First-principles data

w-AlN, (Nᵢ–Zr_Al) defect complex, charge -2, atom: Zr with 6 N at 2.09 to 2.94 Å, part of the defect / HSE06 ΔSCF on r²SCAN geometries (remark: such values missed their lab check, which had only other elements) / Zr 3d core-level shift with respect to Zr_Al in the +1 charge state: -2.41 eV
α-Al₂O₃ (R3̄c), (Zr_Al–C_O) defect complex, charge -1, atom: Zr with 1 C at 1.96 Å and 5 O at 2.00 to 2.23 Å, part of the defect / HSE06 ΔSCF on r²SCAN geometries (remark: such values missed their lab check, which had only other elements) / Zr 3d core-level shift with respect to Zr_Al in the +1 charge state: -3.42 eV
non-crystalline ZrO₂ layer over a non-crystalline Al₂O₃ underlayer, Zr atom (bonded to 6 O at 2.06 to 2.33 Å and 1 Al at 3.19 Å; 2.3 Å from the defect's centre; 0.6 Å into the amorphous ZrO2 from the interface) at an O vacancy (charge 0; 0.9 Å into the amorphous Al2O3 from the interface) in a stack / r²SCAN ΔSCF on HSE06 geometries (remark: atoms' shifts narrowly missed their lab check; one small model of the interface; includes a wider rearrangement of the stack) / Zr 3d CLS vs. mean BE inside defect-free a-ZrO₂: -0.35 eV
monoclinic HfO₂, (Zr_Hf–Sc_Hf) defect complex, charge -1, atom: Zr with 7 O at 2.02 to 2.28 Å, part of the defect / HSE06 ΔSCF on r²SCAN geometries (remark: such values missed their lab check, which had only other elements) / Zr 3d core-level shift with respect to Zr_Hf in the 0 charge state: -0.28 eV
cubic Y₂O₃ (Ia3̄), (Zr_Y–Ge_Y) defect complex, charge 0, on the Y site with 6 O at 2.28 Å and the Y site with 6 O at 2.25 to 2.33 Å, atom: Zr with 6 O at 2.00 to 2.30 Å, part of the defect / HSE06 ΔSCF on r²SCAN geometries (remark: such values missed their lab check, which had only other elements) / Zr 3d core-level shift with respect to Zr_Y in the +1 charge state: -0.73 eV
cubic Sc₂O₃ (Ia3̄), (V_Sc–Zr_Sc) defect complex, charge -2, on the Sc site with 6 O at 2.12 Å and the Sc site with 6 O at 2.08 to 2.16 Å, atom: Zr with 6 O at 1.98 to 2.21 Å, part of the defect / r²SCAN ΔSCF (remark: such values missed their lab check, which had only other elements) / Zr 3d core-level shift with respect to Zr_Sc in the +1 charge state: -0.96 eV / Zr 3d initial-state CLS vs. Zr_Sc (q = +1): -0.95 eV / final-state contribution to the Zr 3d core-level shift relative to Zr on the Sc site in charge state +1: -0.01 eV
orthorhombic Hf₀.₅Zr₀.₅O₂ MIM structure (W(001) electrodes, O excess of 6.0 atoms/nm²), Zr atom (bonded to 6 O at 2.07 to 2.19 Å and 1 F at 2.10 Å; bonded to the added F; 2.9 Å into the orthorhombic Hf0.5Zr0.5O2 from the electrode's outer plane that the polarization points towards) at interstitial F (2.5 Å into the orthorhombic Hf0.5Zr0.5O2 from the electrode's outer plane that the polarization points towards) in a stack / r²SCAN ΔSCF (remark: atoms' shifts narrowly missed their lab check; one small model of the interface; the stack has a lower, rebuilt form; includes a wider rearrangement of the stack; without the defect, a final state screened by an electron from the metal, up to 1 eV under the poorly screened one; a final state screened by an electron from the metal, up to 1 eV under the poorly screened one) / Zr 3d binding energy shift with respect to the same atom without the defect: -0.02 eV
non-crystalline Hf₀.₅Zr₀.₅O₂ layer over a non-crystalline SiO₂ underlayer, Zr atom (bonded to 6 O at 2.03 to 2.49 Å; 3.9 Å from the defect's centre; 6.0 Å into the amorphous Hf0.5Zr0.5O2 from the interface) at interstitial H (charge +2; spin moment 1 μB; 5.0 Å into the amorphous Hf0.5Zr0.5O2 from the interface) in a stack / HSE06 ΔSCF (remark: atoms' shifts narrowly missed their lab check; one small model of the interface; the mean of any spin-split line) / Zr 3d binding energy shift with respect to the same atom without the defect: 0.28 eV
ZrSiO₄ (I4₁/amd), (V_O–P_Si) defect complex, charge +1, atom: Zr with 7 O at 2.06 to 2.27 Å, 2.2 Å from the defect / r²SCAN ΔSCF (remark: such values missed their lab check, which had only other elements) / ΔBE(Zr 3d) vs. defect-free bulk: 0.36 eV / initial-state term of ΔE_B(Zr 3d) (defective minus perfect crystal): 0.53 eV / final-state contribution to the Zr 3d core-level shift relative to the perfect crystal: -0.17 eV
ZrHfO₄ (Pc), (Ti_Hf–C_O) defect complex, polar orthorhombic phase, Hf and Zr in alternate (001) planes, charge -2, on the O site with 2 Hf at 2.12 to 2.24 Å and 2 Zr at 2.15 to 2.26 Å, atom: Zr with 6 O at 2.09 to 2.27 Å and 1 C at 2.16 Å, 2.2 Å from the defect / r²SCAN ΔSCF (remark: such values missed their lab check, which had only other elements) / ΔBE(Zr 3d) vs. defect-free bulk: -1.35 eV / initial-state term of ΔE_B(Zr 3d) (defective minus perfect crystal): -0.96 eV / final-state contribution to the Zr 3d core-level shift relative to the perfect crystal: -0.39 eV